(001) NaGaAs surface in C2/m, #12, 7.1 Å film by vdW-DF-C09 => conduction band minimum below the vacuum level 2.30 eV
AuPS2, atomically thin sheet by PBEsol (remark: doubtful) => conduction band minimum below the vacuum level 4.00 eV
(001) scheelite-type LiBiF4 surface, 5.6 Å film by PBEsol => conduction band minimum below the vacuum level 3.25 eV
SnGe4Si in I-4m2, (100) surface, 8.2 Å film, hydrogen-capped by r2SCAN => conduction band minimum below the vacuum level 3.45 eV
CoTiRhSe4 in Cm, (010) surface, 3.5 Å film by PBEsol => conduction band minimum below the vacuum level 4.81 eV
(100) Pb2SeTe surface in Pmmn, #59, 13.3 Å film by r2SCAN => conduction band minimum below the vacuum level 3.80 eV
Ga2STe2 in Imm2, (100) surface, 8.2 Å film by r2SCAN => conduction band minimum below the vacuum level 3.92 eV
(11-20) Pb2CdSnSe4 surface in R3m, #160, 8.4 Å film by SG4 => conduction band minimum below the vacuum level 3.54 eV